First-principles data

O vacancy with added NH near the interface of amorphous HfO2 on amorphous In2O3, 0.0 Å into the a-HfO2 from interface 1 by r²SCAN (remark: one site in one model; the glass itself may hold the carrier; the passivant doesn't stay bonded at the defect; includes a wider rearrangement of the stack; its depth differs with its charge; the same calculation in HSE06 missed its lab check) => (+4/+3) charge transition level above the VBM of amorphous In2O3 0.44 eV, (+3/0) charge transition level above the VBM of amorphous In2O3 0.87 eV